Computed values

crystal  symmetry  system  functional  result
PbSnSSe  Pmm2  -0.75% isotropic strain within the (001) plane  PET-OMat-S (machine-learned potential)  E_strain 0.749 meV atom⁻¹; average in-plane stress (tensile positive) -0.571 GPa
PbMg2SeTe2  Imm2  uniaxial ε_[010] = +2%, ε_⊥ = 0  SCAN  E_strain 2.149 meV atom⁻¹; longitudinal stress in uniaxial tension (+) or compression (−) 1.007 GPa
rubidium bromide RbBr  Pm-3m  -1% isotropic strain within the (001) plane  PBEsol+D3(BJ)  E_strain 1.048 meV atom⁻¹; average in-plane stress (tensile positive) -0.493 GPa
PbSb2O6-type SrSb2O6  P-31m  -1.2% isotropic strain within the (0001) plane  PET-OMat-S (machine-learned potential)  E_strain 3.669 meV atom⁻¹; average in-plane stress (tensile positive) -3.287 GPa
tin platinum sulfide SnPtS4  C2/m  -1.5% isotropic strain within the (001) plane  PET-MAD-S 1.6+D3(BJ) (machine-learned potential)  E_strain 3.524 meV atom⁻¹; average in-plane stress (tensile positive) -1.810 GPa
rutile HfO2  -  -2% isotropic strain within the (001) plane  PET-MAD-S 1.6+D3(BJ) (machine-learned potential)  E_strain 12.11 meV atom⁻¹; average in-plane stress (tensile positive) -7.995 GPa
ordered LiTa0.5Nb0.5O3  R-3  +0.8% axial strain in the [1-100] direction  MACE-MPA-0 (machine-learned potential)  E_strain 0.483 meV atom⁻¹; longitudinal stress in uniaxial tension (+) or compression (−) 1.742 GPa
GaAl5Sb3As3  Pm  +1.5% axial strain in the [001] direction  PET-MAD-S 1.6+D3(BJ) (machine-learned potential)  E_strain 1.891 meV atom⁻¹; longitudinal stress in uniaxial tension (+) or compression (−) 1.581 GPa